Computed values

With r²SCAN+rVV10, we obtain for a (001)-oriented Se8S surface (No. 13) a surface energy γ of 0.16 J/m².